Simulation summary

Compound; Symmetry; Functional; Result
AlGa3Zn; No. 2; r²SCAN; "average Bader volume per Zn atom 16.1 Å³; average Bader volume per Ga atom 19.0 Å³; average Bader volume per Al atom 12.9 Å³"
PbRh6U; No. 123; r²SCAN; "average Bader volume per U atom 16.0 Å³; average Bader volume per Rh atom 15.7 Å³; average Bader volume per Pb atom 17.1 Å³"
CoSc2Zn; No. 63; r²SCAN; "average Bader volume per Sc atom 11.6 Å³; average Bader volume per Co atom 22.7 Å³; average Bader volume per Zn atom 22.7 Å³"
Mg2Rh2Sc; No. 65; r²SCAN; "average Bader volume per Sc atom 9.8 Å³; average Bader volume per Mg atom 10.3 Å³; average Bader volume per Rh atom 29.6 Å³"